Computed values

CuAu-I ordered In0.5Ga0.5As (space group P-4m2, No. 115), defect pair of an As vacancy defect and H at an interstitial site, 0 charge state, (001) monolayer superlattice of In and Ga planes approximating the largely random alloy; r2SCAN (remark: such values missed their lab check, which had only other elements; one k-point can split like atoms by about 0.3 eV); initial-state Ga 2p binding-energy shift from the perfect crystal (one atom 2.1 Å from the defect's centre) -0.80 eV; initial-state In 3d binding-energy shift from the perfect crystal (mean over 2 atoms 2.4 Å from the defect's centre) 0.23 eV; initial-state Ga 2p binding-energy shift from the perfect crystal (one atom 3.3 Å from the defect's centre) 0.53 eV; initial-state Ga 2p binding-energy shift from the perfect crystal (one atom 4.5 Å from the defect's centre) 0.00 eV; initial-state Ga 2p binding-energy shift from the perfect crystal (one atom 5.1 Å from the defect's centre) -0.16 eV
amorphous InGaZnO_x (In/Ga/Zn molar ratio 2/1/2), Zn atom (bonded to 4 O; 3.69 Å from the defect) at an O vacancy (charge 0; the missing O was bonded to 1 In, 1 Ga and 2 Zn; nearest metals Zn at 1.6 Å, Ga at 1.8 Å, Zn at 1.8 Å, In at 2.9 Å and Zn at 3.4 Å); HSE06 on r2SCAN geometries (remark: such values missed their lab check; a learned potential made the glass; the sign means little, as η is near 1); quadrupole coupling C_Q of ⁶⁷Zn -28.5 MHz
freestanding anatase-phase (I41/amd) TiO2 nanosheet with (100) faces and 8 cation layers, 2×1 supercell, 7 HF adsorbed on each surface per 72 Å² cell; LDA on r2SCAN+rVV10 geometries (remark: not checked against measurements; these methods wrongly put other TiO2 phases below rutile); energy relative to the bulk rutile (P42/mnm) phase and free HF at 0 K -390.1 meV per cation; energy of the crystal that it was cut from relative to the bulk rutile (P42/mnm) phase -35.8 meV per cation
the reaction CO* → C* + O* on Mo(110) precovered with 10.7 O per nm², 1.12 nm² cell; harmonic transition-state theory on RPBE//rev-vdW-DF2 (remark: the layer has a lower arrangement that the search missed; the layer rearranges into a higher form than its reference, and a lower one may exist); log10 of the forward rate constant in s⁻¹ (200 °C) -5.8; log10 of the forward rate constant in s⁻¹ (300 °C) -2.8; log10 of the forward rate constant in s⁻¹ (400 °C) -0.7; log10 of the backward rate constant in s⁻¹ (300 °C, per site at unit coverages) -9.2
α-cristobalite SiO2(101) with a surface Si-H density of 4.9 nm⁻², reaction Si-H* + MoOCl4 → Si-Cl* + MoHOCl3, 1.63 nm² periodic slab model; r2SCAN+rVV10 (remark: this method missed its lab check on barriers); activation barrier (from the adsorbed state) 1.12 eV; transition-state energy (relative to the separated reactants) 0.61 eV
polar orthorhombic ZrO2 (space group 29) with cation-site Ni at 9.38% and compensating O vacancies on 4.69% of the O sublattice, unstressed, one Zr29Ni3O61 SQS, +P to −P along the lowest unconstrained path located, 32 f.u. switched; r2SCAN+rVV10 (remark: not checked against measurements; its saddle is one of uniform reversal); switching barrier 15.4 meV per formula unit
gaseous GeHI2⁺, cation of: diiodogermyl radical; ωB97M-V//ωB97X-D3(BJ); ground-state spin multiplicity 1
BH2OC(CF3)(CHC(CF3)(O))* → hfac* + BH2* on Ru(0001), hfac: hexafluoroacetylacetonate; harmonic transition-state theory on optB88-vdW//rev-vdW-DF2 (remark: the same calculation in rev-vdW-DF2 missed its lab check on barriers); log10 of the forward rate constant in s⁻¹ (200 °C) 5.6; log10 of the forward rate constant in s⁻¹ (300 °C) 6.9; log10 of the forward rate constant in s⁻¹ (400 °C) 7.8; log10 of the backward rate constant in s⁻¹ (300 °C, per site at unit coverages) 9.4; log10 of the reaction probability per collision from the gas (300 °C) 0.0
amorphous InGaZnO4 (cooled at 3 K/ps), In atom (bonded to 6 O; 3.33 Å from the defect) at an O vacancy holding one H (charge +1; as H on metal; the missing O was bonded to 3 Ga; nearest metals Ga at 1.6 Å, Ga at 2.1 Å, Ga at 2.7 Å, Ga at 2.8 Å and In at 3.3 Å); LAK on r2SCAN geometries (remark: such values missed their lab check, which had only other elements; a learned potential made the glass; includes a lasting rearrangement of the glass); quadrupole coupling C_Q of ¹¹⁵In 154 MHz
initially bare amorphous Al2O3, after adsorbing 9.9 HCl per nm², 1.11 nm² cell; r2SCAN+rVV10 (remark: a rebuilt layer, which a real surface needn't reach; from a provisional projection; one patch of a glass that a learned potential made); mean ICOHP of the intact back bonds to Al before the modification (lifted surface O bonded to 1 H of the added atoms) -4.53 eV; mean ICOHP of the intact back bonds to Al after the modification (lifted surface O bonded to 1 H of the added atoms) -4.80 eV
cristobalite-like GeSe2 (space group I-42d, No. 122), Al at an interstitial site; HSE06 (remark: this charge state isn't settled); distance from the Al atom to its nearest neighbour, Se (charge +3) 2.45 Å; distance from the Al atom to its nearest neighbour, Se (charge +2) 2.36 Å; distance from the Al atom to its nearest neighbour, Se (charge +1) 2.41 Å; distance from the Al atom to its nearest neighbour, Se (charge 0) 2.38 Å; distance from the Al atom to its nearest neighbour, Se (charge -1) 2.28 Å; distance from the Al atom to its nearest neighbour, Se (charge -2) 2.31 Å
Cu(CH3C(CH2)CH3)* → Cu* + CH3C(CH2)CH3* on θ-CuAl2(001) (Al termination); r2SCAN+rVV10//rev-vdW-DF2 (remark: this method puts whole depositions too far uphill; the surface itself rearranges); reaction energy (each species adsorbed separately) -0.09 eV
polar orthorhombic Hf0.25Zr0.75O2 (space group 29) with a cation-site Ce fraction of 6.25%, fully relaxed, one Zr23Hf7Ce2O64 SQS, uniform switching through the tetragonal P4_2/nmc structure; r2SCAN+rVV10 (remark: this method missed its lab check; real films switch at far lower fields); intrinsic coercive field from the path's steepest slope (forward) 10.5 MV/cm; intrinsic coercive field from the path's steepest slope (backward) 10.1 MV/cm
surface reaction SiClI2* → SiI2* + Cl* on the Ni-terminated δ-Ni2Si(100) surface (axes b < a < c); optB88-vdW//rev-vdW-DF2 (remark: not checked against measurements; a bond is so stretched that an adsorbate may be little more than its pieces); reaction energy (each species adsorbed separately) -0.08 eV
polar orthorhombic Hf0.5Zr0.5O2 (space group 29) with cation-site Dy at 12.5% and compensating O vacancies on 3.12% of the O sublattice, cell and ions relaxed to zero stress, single Hf14Zr14Dy4O62 SQS cell; r2SCAN+rVV10; volume per cation site 34.26 Å³; mean polar displacement of the anions from their fluorite sites 0.237 Å
V_N defect in the TaN(001)–a-Al2O3–TaN(001) sandwich, 6-fold Ta-coordinated site in the electrode, 4.4 Å from interface 1, 8.0×10¹³ cm⁻²; r2SCAN (remark: one site in one model; includes a wider rearrangement of the stack; only its sign was checked against measurements); shift of the electron barrier (positive if the effective work function rises) 0.05 eV
transfer of the cyclopentadienyl ring from adsorbed CpAl(N(CH3)2)2 to the Al/Sc-terminated Al3Sc(111) surface to leave adsorbed Al(N(CH3)2)2; RPBE//rev-vdW-DF2; activation barrier from the adsorbed reactant 0.09 eV; energy of the transition state relative to the gas-phase reactant -0.05 eV
amorphous Si3N4 surface with 4.3 NH2 nm⁻² and 4.3 NH nm⁻², reaction N-H* + HfCl4 → N-HfCl3* + HCl at a full inhibitor layer of trichloro(propyl)silane (bound by Si(nPr)Cl3 + H* → SiC3H7Cl2* + HCl; 2.6 per nm²), 1.16 nm² supercell, gas pressure 10 Pa; transition-state theory on HSE06-D3(BJ)//r2SCAN+rVV10 (remark: not checked against measurements; an unconfirmed saddle; its edge-sharing tetrahedra may be unusually reactive; one patch of a glass that a learned potential made; the slab has a lower form; with estimated vibrations); log10 of the net rate per site in s⁻¹, ignoring competing reactions (150 °C) -15.7; log10 of the net rate per site in s⁻¹, ignoring competing reactions (250 °C) -13.0; log10 of the net rate per site in s⁻¹, ignoring competing reactions (350 °C) -11.2
thermal ALD of Ir on Ir(111) from Ir(CH2CHCHCH2)Cp, then O2, then H2, doses: 10 Pa for 2 s then 100 Pa for 10 s then 100 Pa for 10 s, with 5 s purges; a mean-field microkinetic model on r2SCAN+rVV10//rev-vdW-DF2 (worse than guessing on published processes) (remark: this model missed its lab check; the model has no sink for the precursor's carbon, so any that stays limits growth; no sign that the precursor is stable; the window has gaps); highest temperature of the ALD window (scanned from 50 to 400 °C) 400 °C
zinc-blende CdS (space group F-43m, No. 216), Si at an interstitial site; DD-RSH-CAM (remark: a lower state may be missing; the guest may have taken a host atom's site; this method missed its lab check); transition level above valence band (+4/+2) 1.44 eV; transition level below conduction band (+4/+2) 1.24 eV; transition level above valence band (+2/0) 2.32 eV; transition level below conduction band (+2/0) 0.36 eV
reaction C2HCl3(g) + e⁻ → CCl2CH⁺(g, rearranged) + Cl⁻(g) + e⁻, parent molecule: trichloroethylene; PBE0-D3(BJ)//ωB97X-D3(BJ) (remark: not checked against measurements); thermochemical threshold energy at 0 K 8.96 eV
tetrakis(dimethylamido)hafnium adsorbed on bare W(110), coverage 0.88 per nm², reacted: split into HfC8H23N4 (on W) and H (on W), 1 C-H bond opened; rev-vdW-DF2 (remark: the same calculation in r2SCAN+rVV10 missed its lab check; other products may be lower); reactive adsorption energy from the gas (negative if exothermic) -4.35 eV
Ir(CH2CHCH2)2* → Ir(CH2CHCH2)(CH2CHCH)* + H* step on the Si-terminated IrSi(011) slab (axes b < a < c); RPBE//rev-vdW-DF2; activation barrier from the adsorbed reactant 0.70 eV
an isolated pair of neutral Ag and I atoms, lowest electronic state found, relative to the separate atoms; scalar-relativistic LDA (remark: not checked against measurements); interaction energy (0.35 Å apart) 9197.3 eV; interaction energy (0.4 Å apart) 6386.8 eV; interaction energy (0.45 Å apart) 4632.2 eV; interaction energy (0.5 Å apart) 3440.3 eV; interaction energy (0.6 Å apart) 1948.6 eV; interaction energy (0.7 Å apart) 1128.5 eV
TiN (space group Fm-3m), Ar migration by the interstitial mechanism, at rest Ar takes a site of N and pushes that atom out, under 1 bar of Ar, as if the solution stayed dilute and no compound formed; RPBE + harmonic transition-state theory on rescaled r2SCAN geometries and vibrations (remark: not checked against measurements; the small cell strains the interstitial, raising its energy; the small cell strains the saddle, raising its energy); log10 of the permeability in atoms/(m s) (100 °C) -199.3; log10 of the permeability in atoms/(m s) (400 °C) -103.7; log10 of the permeability in atoms/(m s) (800 °C) -59.3
monoclinic HfO2 (space group P21/c), In on Hf's site next to a vacancy of O, charge +2, spin 1/2, on the O site with 3 Hf at a mean 2.08 Å, about C1 symmetry, nucleus: O with 3 Hf at 2.04 to 2.20 Å, 2.5 Å from the atom with the most spin; HSE06; isotropic ¹⁷O hyperfine coupling a -24.7 MHz; axial ¹⁷O hyperfine coupling b (A∥ = a + 2b) -22.4 MHz; quadrupole coupling eQVzz/h of ¹⁷O -2.53 MHz; field-gradient asymmetry η 0.68; net spin on the atom (in its Voronoi cell) 0.132 electrons; net s spin on the atom (in its PAW sphere) 0.004 electrons
loss of one H atom from adsorbed CH2C to the surface, forming CHC* and H*, on Si-terminated TaSi2(10-12); optB88-vdW//rev-vdW-DF2 (remark: not checked against measurements); reaction energy (each species adsorbed separately) -0.02 eV
polar orthorhombic ZrO2 (space group 29) with a cation-site Ge fraction of 6.25%, (001) thin film under -1% biaxial strain, one quasirandom Zr30Ge2O64 supercell; r2SCAN+rVV10; density 6.074 g/cm³; effective polar phonon frequency 302 cm-1
gas-phase dissociation PHEt⁺ (rearranged) → PEt + H⁺; ωB97M-V//ωB97X-D3(BJ) (remark: not checked against measurements); dissociation energy at 0 K 8.90 eV
near-interface O vacancy with incorporated NH in model 2 of the a-SiO2/a-InGaZnO4 stack, at a depth of 0.5 Å in amorphous InGaZnO4 from interface 1; HSE06 (remark: one site in one model; includes a wider rearrangement of the stack; not checked against measurements); binding energy (positive if bound) relative to a free NH radical (charge +1 before and after) 4.24 eV; binding energy (positive if bound) relative to a free NH radical (charge 0 before and after) 5.57 eV
NiAl(110) with 4.3 Cl per nm² on its terrace, etch step *AlCl + *Cl → AlCl2(g) (the Al is an adatom, and takes Cl from the terrace), 0.92 nm² cell; RPBE//r2SCAN+rVV10 (remark: not checked against measurements; the open-shell product is less sure); reaction energy (to the separated products) 1.81 eV; desorption energy of the gaseous product 2.33 eV
unsupported w-AlN(11-20) film (P6_3mc, 10 cation layers), surface loading of 3 HF for every 27 Å² of each face; r2SCAN+rVV10 (remark: not checked against measurements); mean bond length of F bound to 1 cation (at the surface) 1.70 Å; mean Bader charge of F bound to 1 cation (at the surface) -0.88 e; mean bond length of NH bound to 3 cations (at the surface) 1.89 Å; mean Bader charge of NH bound to 3 cations (at the surface) -1.59 e; mean bond length of NH2 bound to 2 cations (at the surface) 1.93 Å; mean Bader charge of NH2 bound to 2 cations (at the surface) -0.77 e